- tetragonal Pt1 Zn3(100) slab (No. 139), t_film = 9.5 Å: r2SCAN meta-GGA average nearest-neighbor distance 2.637 Å, separation of the film's two opposite outermost atomic planes 8.082 Å, min. internuclear distance 2.563 Å
- rhombohedral Cu2 Ni1 Sn4(0001) slab (No. 166), t_film = 8.8 Å: r2SCAN meta-GGA average nearest-neighbor distance 2.581 Å, separation of the film's two opposite outermost atomic planes 6.963 Å, min. internuclear distance 2.470 Å
- rhombohedral Cu3 Ir2(10-11) slab (No. 166), t_film = 9.2 Å: r2SCAN meta-GGA average nearest-neighbor distance 2.492 Å, separation of the film's two opposite outermost atomic planes 8.046 Å, min. internuclear distance 2.438 Å
- Au2GeSb (R-3m), (11-20) surface, 7.9 Å film: r2SCAN meta-GGA average nearest-neighbor distance 2.660 Å, separation of the film's two opposite outermost atomic planes 6.198 Å, min. internuclear distance 2.564 Å
- tetragonal Hg1 P2(001) slab (No. 96), t_film = 9.8 Å: HSE06 hybrid DFT average nearest-neighbor distance 2.281 Å, separation of the film's two opposite outermost atomic planes 7.668 Å, min. internuclear distance 2.172 Å
- Ga3 Pt2 Sc3, film with its surfaces parallel to the (10-10) planes, slab thickness of about 12 Å, indexed in the ordered cell, Pt atoms nearest the surface replaced with Ni: GGA-PBEsol average nearest-neighbor distance 2.644 Å, distance between the outermost atomic planes 10.32 Å, first-neighbor distance from a substitutional site to the film's host atoms 2.538 Å
- U3Si (I4/mcm), (101) surface, 9.7 Å film: r2SCAN meta-GGA average nearest-neighbor distance 2.735 Å, separation of the film's two opposite outermost atomic planes 7.673 Å, min. internuclear distance 2.600 Å
- monoclinic lanthanum titanium trioxide(100) slab (No. 12), t_film = 13.1 Å: r2SCAN meta-GGA average nearest-neighbor distance 2.012 Å, separation of the film's two opposite outermost atomic planes 11.19 Å, min. internuclear distance 1.846 Å
- rhombohedral Co1 Ir2 Pt1(11-20) slab (No. 160), t_film = 6.7 Å: GGA-PBEsol average nearest-neighbor distance 2.509 Å, separation of the film's two opposite outermost atomic planes 5.328 Å, min. internuclear distance 2.411 Å
- orthorhombic Ge2 Ni1 Ru1 Ti2(100) slab (No. 31), t_film = 7.6 Å: r2SCAN meta-GGA average nearest-neighbor distance 2.387 Å, separation of the film's two opposite outermost atomic planes 6.714 Å, min. internuclear distance 2.269 Å
- orthorhombic Fe2 Ni1(001) slab (No. 62), t_film = 11.3 Å: r2SCAN meta-GGA average nearest-neighbor distance 2.443 Å, separation of the film's two opposite outermost atomic planes 10.24 Å, min. internuclear distance 2.377 Å
- tetragonal Bi3 In1 Te4(100) slab (No. 139), t_film = 6.4 Å: r2SCAN meta-GGA average nearest-neighbor distance 3.017 Å, separation of the film's two opposite outermost atomic planes 3.550 Å, min. internuclear distance 2.937 Å
- WMoC (P-3m1), (10-10) surface, 5.3 Å film: r2SCAN meta-GGA average nearest-neighbor distance 2.072 Å, separation of the film's two opposite outermost atomic planes 3.740 Å, min. internuclear distance 2.028 Å
- tetragonal Ag1 In2 Na1 Te4(100) slab (No. 121), t_film = 9.6 Å: HSE06 hybrid DFT average nearest-neighbor distance 2.767 Å, separation of the film's two opposite outermost atomic planes 9.950 Å, min. internuclear distance 2.617 Å
- tetragonal Al1 Co4 Ti5(101) slab (No. 123), t_film = 5.7 Å: GGA-PBEsol average nearest-neighbor distance 2.398 Å, separation of the film's two opposite outermost atomic planes 4.941 Å, min. internuclear distance 2.287 Å
- trigonal C1 Cr1 Mo1 N1(11-20) slab (No. 156), t_film = 5.6 Å: GGA-PBEsol average nearest-neighbor distance 1.934 Å, separation of the film's two opposite outermost atomic planes 4.042 Å, min. internuclear distance 1.840 Å
- orthorhombic In2 Ir1 Sr1(001) slab (No. 63), t_film = 4.0 Å: r2SCAN meta-GGA average nearest-neighbor distance 2.774 Å, separation of the film's two opposite outermost atomic planes 3.090 Å, min. internuclear distance 2.709 Å
- hexagonal Co1 In1 Sc3(10-10) slab (No. 194), t_film = 11.8 Å: r2SCAN meta-GGA average nearest-neighbor distance 2.574 Å, separation of the film's two opposite outermost atomic planes 10.28 Å, min. internuclear distance 2.327 Å
- tetragonal Hf4 Mo1 Pd1(101) slab (No. 123), t_film = 9.4 Å: r2SCAN meta-GGA average nearest-neighbor distance 2.761 Å, separation of the film's two opposite outermost atomic planes 8.257 Å, min. internuclear distance 2.659 Å
- orthorhombic In4 La1 Pd2 Y1(010) slab (No. 38), t_film = 4.6 Å: r2SCAN meta-GGA average nearest-neighbor distance 2.813 Å, separation of the film's two opposite outermost atomic planes 3.038 Å, min. internuclear distance 2.770 Å
- tetragonal Ag2 Ba1 Zn2(100) slab (No. 139), t_film = 9.4 Å: r2SCAN meta-GGA average nearest-neighbor distance 2.756 Å, separation of the film's two opposite outermost atomic planes 7.155 Å, min. internuclear distance 2.496 Å
- orthorhombic Co2 Ni1 Pt6(010) slab (No. 69), t_film = 5.6 Å: r2SCAN meta-GGA average nearest-neighbor distance 2.594 Å, separation of the film's two opposite outermost atomic planes 3.534 Å, min. internuclear distance 2.587 Å
- tetragonal Nb5 Te4(110) slab (No. 87), t_film = 21.8 Å: r2SCAN meta-GGA average nearest-neighbor distance 2.790 Å, separation of the film's two opposite outermost atomic planes 19.75 Å, min. internuclear distance 2.638 Å
- Co1 Fe1 Si2 Sr1, film with its surfaces parallel to the (100) planes, thickness ≈ 12 Å, Ba substituted for the outermost Sr: GGA-PBEsol average nearest-neighbor distance 2.409 Å, distance between the outermost atomic planes 10.68 Å, first-neighbor distance from a substitutional site to the film's host atoms 3.305 Å
- tetragonal Au2 Pt1 Y1(100) slab (No. 139), t_film = 4.1 Å: r2SCAN meta-GGA average nearest-neighbor distance 2.828 Å, separation of the film's two opposite outermost atomic planes 2.234 Å, min. internuclear distance 2.750 Å
- Mn3Ni (P63/mmc), (0001) surface, 3.9 Å film: r2SCAN meta-GGA average nearest-neighbor distance 2.259 Å, separation of the film's two opposite outermost atomic planes 2.061 Å, min. internuclear distance 2.215 Å
- tetragonal Ag1 C2 Na1(110) slab (No. 123), t_film = 7.9 Å: HSE06 hybrid DFT average nearest-neighbor distance 1.803 Å, separation of the film's two opposite outermost atomic planes 5.499 Å, min. internuclear distance 1.237 Å
- ZrPtGa2 (Pnma), (001) surface, 4.9 Å film: r2SCAN meta-GGA average nearest-neighbor distance 2.577 Å, separation of the film's two opposite outermost atomic planes 3.499 Å, min. internuclear distance 2.520 Å
- HfZr2Se3Te3 (Cm), sheet, 1 layer: r²SCAN+D3(BJ) average nearest-neighbor distance 2.747 Å, distance between the outermost atomic planes 3.718 Å, lattice constant a 3.875 Å, length of lattice vector b 20.19 Å
- tetragonal Al1 In1 S2(100) slab (No. 140), t_film = 7.8 Å: r2SCAN meta-GGA average nearest-neighbor distance 2.368 Å, separation of the film's two opposite outermost atomic planes 6.103 Å, min. internuclear distance 2.250 Å
- FeCo4Ni8 (C2/m), (100) surface, 11.6 Å film: GGA-PBEsol average nearest-neighbor distance 2.393 Å, separation of the film's two opposite outermost atomic planes 11.05 Å, min. internuclear distance 2.337 Å
- tetragonal Al2 P1 Sb1(110) slab (No. 122), t_film = 8.2 Å: HSE06 hybrid DFT average nearest-neighbor distance 2.418 Å, separation of the film's two opposite outermost atomic planes 6.782 Å, min. internuclear distance 2.310 Å